PBEsol run on PdPtCl4 in Pc (remark: without LO-TO splitting) finished: highest Γ-point phonon frequency = 361 cm^-1
PBEsol run on TaWSe4 in Cmmm finished: cell volume per atom = 21.7 Å³/atom